Simulation summary

r2SCAN gives the O_Se–P_Se center in 2H-WSe2 (space group P63/mmc, no. 194) (2H polytype, at the measured lattice, charge 0, C1 symmetry, local vibrational mode: the highest of 7) a harmonic wavenumber ν̃ of 524 cm-1 and a ¹⁸O-labelled mode wavenumber in the harmonic approximation (label replacing the ¹⁶O of the defect) of 496 cm-1.
PBEsol gives the band of the antisymmetric Ga-N stretch of N bonded to three Ga and Hf (mixed with the motion of the slab's own bonds; Ga-N stretch of N bonded to three Ga and Hf; the 2nd highest in wavenumber of 3 such; 2 modes per cell) at the reacting site after the step HfCl4 → HfCl3* + Cl* on bare GaN(10-10) (cell area 1.0 nm²) (remark: the product may have lower forms) an intensity-weighted band center in the harmonic approximation of 602 cm-1.
rev-vdW-DF2 gives the band of the Ge-H stretch of GeH2 bonded to C and Si (the lower in wavenumber of 2 such; one mode per cell) at the reacting site after the step GeH3CH3(g) → GeH2CH3* + H* (at the two atoms of one dimer (bare Si and bare Si)) on silicon (001) (clean, 2x1 reconstruction) (cell area 2.4 nm²) (remark: the product may have lower forms) a band position (harmonic approximation) of 2001 cm-1.
PBEsol predicts that the band of the O-H stretch of weakly hydrogen-bonded OH bonded to Si (the 2nd highest in wavenumber of 3 such; one mode per cell) at the reacting site after the step Hf-O-H* + TiCl4 → Hf-O-TiCl3* + HCl (earlier: HfCl4 binds at O-H and loses Cl as HCl, then H2O replaces the grafted group's Cl with OH, releasing HCl (three times)) on low-cristobalite SiO2(101) (single-silanol coverage: 4.9 nm⁻²) (cell area 1.6 nm²) (remark: such values missed their lab check in r2SCAN+rVV10; the product may have lower forms) has a band position (harmonic approximation) of 3571 cm-1.
r2SCAN+rVV10 predicts that the band of the symmetric Ru-O stretch of O bonded to three Ru (the higher in wavenumber of 2 such; one mode per cell) at the reacting site after the step RuO4 → RuO3* + O* on clean (0001) surface of ruthenium (cell area 1.0 nm²) (remark: such values missed their lab check in r2SCAN+rVV10; the product may have lower forms) has a band position (harmonic approximation) of 570 cm-1.
r2SCAN+rVV10 gives the band of the torsion of OH bonded to Ga (one mode per cell) at the reacting site before the step O-H* + AlMe3 → O-AlMe2* + CH4 on a-InGaZnO4 terminated by OH at an areal density of 6.9 nm⁻² (cell area 1.2 nm²) (remark: such values missed their lab check in r2SCAN+rVV10; one small patch, and a learned potential made the glass) a band position (harmonic approximation) of 522 cm-1 and a harmonic wavenumber after deuteration (H → D) of 381 cm-1.
r2SCAN+rVV10 gives the band of the bend of CH bonded to two C and Ir (mixed with the C-C stretch of CH bonded to two C and Ir; the 4th highest in wavenumber of 6 such; one mode per cell) at the reacting site after the step RuCp2 → Ru(C5H5)* + C5H5* on Ir(111) with a (2×2) O adlayer at quarter-monolayer coverage in fcc hollows (cell area 1.0 nm²) (remark: such values missed their lab check in r2SCAN+rVV10; the product may have lower forms) a band position (harmonic approximation) of 1082 cm-1.
rev-vdW-DF2 gives the band of the N-H stretch of hydrogen-bonded NH2 bonded to Hf and Si (the lower in wavenumber of 2 such; one mode per cell) at the reacting site after the step N-HfCl(NH2)2* + NH3 → N-Hf(NH2)3* + HCl (earlier: HfCl4 binds at N-H and loses Cl as HCl, then NH3 replaces the grafted group's Cl with NH2, releasing HCl (twice)) on β-Si3N4(0001) with 6.0 NH2 and 6.0 NH per nm² (1.5 nm² cell) (remark: such values missed their lab check in r2SCAN+rVV10; the product may have lower forms) a band position (harmonic approximation) of 3139 cm-1.
r2SCAN predicts that the Si_Hf–Si_Hf center in ferroelectric orthorhombic HfO2 (charge -2, C1 symmetry, local vibrational mode: the 3rd highest of 7) (remark: its lab check passed, but had no case like this) has a harmonic wavenumber ν̃ of 885 cm-1 and a harmonic vibrational wavenumber with ³⁰Si substituted for ²⁸Si at both Si atoms of the defect of 879 cm-1.
HSE06 predicts that the F_S–O_S center in 2H-MoS2 (space group P63/mmc, no. 194) (2H polytype, at the measured lattice, charge -1, Cs symmetry, local vibrational mode: the 2nd highest of 4) (remark: may lie within the host's longitudinal optical band) has a harmonic wavenumber ν̃ of 511 cm-1.
RPBE at r2SCAN's lattice gives La on Zr's site next to Si on Zr's site in monoclinic ZrO2 (space group P21/c) (charge -1, C1 symmetry, local vibrational mode: the highest of 3, mainly a stretch of O-Si) (remark: its lab check passed, but had no case like this) a harmonic wavenumber ν̃ of 933 cm-1.
HSE06 gives the V_W–H_i center in tungstenite (WS2) (space group P63/mmc, no. 194) (2H polytype, at the measured lattice, charge -1, Cs symmetry, local vibrational mode: the highest of 3, mainly a stretch of S-H) (remark: the ground state's spin is unsure) a harmonic wavenumber ν̃ of 2605 cm-1.
HSE06 at r2SCAN's lattice predicts that the Ca_Al–H_i center in 2H-AlN (charge 0, Cs symmetry, local vibrational mode: the 3rd highest of 3, a bend or wag of H across its bond to N) has a harmonic wavenumber ν̃ of 1013 cm-1.
PBEsol at r2SCAN's lattice predicts that the Al_La–Ge_La center in hexagonal La2O3 (space group P-3m1, no. 164) (charge -1, C1 but nearly Cs symmetry, local vibrational mode: the 2nd highest of 4, mainly a stretch of O-Al) (remark: its lab check passed, but had no case like this) has a harmonic wavenumber ν̃ of 638 cm-1.
RPBE at r2SCAN's lattice predicts that the Al_C–B_C center in cubic C (space group Fd-3m, no. 227) (charge +1, nearly C3v symmetry, local vibrational mode: the highest of 2) has a harmonic wavenumber ν̃ of 1363 cm-1.
PBEsol at r2SCAN's lattice predicts that the O_As–V_Al center in B3 AlAs (charge 0, C3v symmetry, local vibrational mode: the 2nd highest of 5) (remark: the ground state's spin is unsure; may lie within the host's longitudinal optical band) has a harmonic frequency calculated in the 64-atom host supercell with one k-point of 409 cm-1.
rev-vdW-DF2 gives the band of the rock of CH3 bonded to Si (mixed with the antisymmetric Si-C stretch of CH3 bonded to Si; the 3rd highest in wavenumber of 3 such; 3 modes per cell) at the reacting site after the step S-H* + SiMe3(NMe2) → S-SiMe3* + HNMe2 on Ge(100)-(2×1) with 0.5 ML SH and 0.5 ML H (one of each on every dimer, SH all on one side of the row) (cell area 1.3 nm²) (remark: the product may have lower forms) an intensity-weighted band center in the harmonic approximation of 672 cm-1.
rev-vdW-DF2 predicts that the band of the C-H stretch of CH3 bonded to N (the lower in wavenumber of 2 such; 2 modes per cell) at the reacting site before the step NMe2* → NMe* + CH3* (earlier: NMe2 is adsorbed alone) on clean (110) surface of molybdenum (cell area 1.1 nm²) (remark: such values missed their lab check in r2SCAN+rVV10) has an intensity-weighted band center in the harmonic approximation of 2781 cm-1.
PBEsol at r2SCAN's lattice gives Ag on Cd's site next to Na on Cd's site in zinc-blende CdTe (space group F-43m) (charge 0, Cs symmetry, local vibrational mode: the 2nd highest of 4 found about its light atoms, mostly of atoms other than the defect's Na) (remark: may lie within the host's longitudinal optical band) a harmonic frequency calculated in the 64-atom host supercell with one k-point of 168 cm-1.
RPBE at r2SCAN's lattice gives N on O's site next to P on Si's site in HfSiO4 (space group I41/amd) (charge 0, Cs symmetry, local vibrational mode: the highest of 2, mainly a stretch of P-N) (remark: its lab check passed, but had no case like this) a harmonic wavenumber ν̃ of 1198 cm-1.
PBEsol predicts that the band of the bend of CH bonded to two C and Ru (the 2nd highest in wavenumber of 7 such; one mode per cell) at the reacting site after the step Ru(chd)(CO)3 → Ru(chd)(CO)2* + CO (chd = 1,3-cyclohexadiene) on hydroxylated α-Al2O3(0001) with a bridging OH density of 15.3 nm⁻² (cell area 1.4 nm²) (remark: such values missed their lab check in r2SCAN+rVV10; the product may have lower forms) has a band position (harmonic approximation) of 1309 cm-1.
PBEsol gives the band of the O-H stretch of weakly hydrogen-bonded OH bonded to three Zn (one mode per cell) at the reacting site after the step O-H* + MoO2Cl2 → O-MoO2Cl* + HCl on hydroxylated wurtzite ZnO(0001), with 5.6 bridging OH per nm² (1.1 nm² cell) (remark: such values missed their lab check in r2SCAN+rVV10; the slab has an unscreened polarization field; the product may have lower forms) a band position (harmonic approximation) of 3661 cm-1.
rev-vdW-DF2 predicts that the band of the rock of CH3 bonded to Si (mixed with the antisymmetric Si-C stretch of CH3 bonded to Si; the 3rd highest in wavenumber of 3 such; 3 modes per cell) at the reacting site after the step SiMe3(NMe2) → SiMe3* + NMe2* on bare GaAs(110) (cell area 1.4 nm²) (remark: the product may have lower forms) has an intensity-weighted band center in the harmonic approximation of 672 cm-1.
PBEsol predicts that the band of the rock of CH3 bonded to two Rh (the higher in wavenumber of 2 such; one mode per cell) at the reacting site after the step AlMe3 → AlMe2* + Me* on clean (111) surface of rhodium (cell area 1.0 nm²) (remark: such values missed their lab check in r2SCAN+rVV10; the product may have lower forms) has a band position (harmonic approximation) of 790 cm-1.